First-principles data

| Crystal | Space group | Case | Theory | Remark | Result |
|---|---|---|---|---|---|
| Ba4SrTe5 | R-3m, #166 | calculated at 300 K | r2SCAN+rVV10 | - | intragranular κ_lat along the a axis (grain size 100 nm) 4.5 W/(m K); lattice thermal conductivity κL of an individual 100 nm crystallite along the b axis 4.5 W/(m K); lattice thermal conductivity along the c axis within a single 100 nm grain 4.2 W/(m K) |
| CaAg2MgF6 | P21/c, #14 | holes | r2SCAN with spin–orbit coupling | The holes are so heavy that they may hop rather than move in bands, which the calculation assumes | (S²σ/τ)_max at T = 300 K 3.6 ×10¹⁰ W/(m K² s); (S²σ/τ)_max at T = 600 K 3.1 ×10¹⁰ W/(m K² s); (S²σ/τ)_max at T = 900 K 3.0 ×10¹⁰ W/(m K² s) |